Calculated properties

Calculations on an O atom (bonded to 1 In and 2 Zn; 2.58 Å from the defect) at an O vacancy (charge 0; the missing O was bonded to 1 In, 1 Ga and 2 Zn; nearest metals Ga at 1.7 Å, Zn at 1.7 Å, In at 2.6 Å, Zn at 2.8 Å and Ga at 3.7 Å) in amorphous InGaZnO4 (cooled at 3 K/ps) with HSE06 on r2SCAN geometries (remark: such values missed their lab check; a learned potential made the glass) yield a C_Q (e²qQ/h) of ¹⁷O of 5.21 MHz.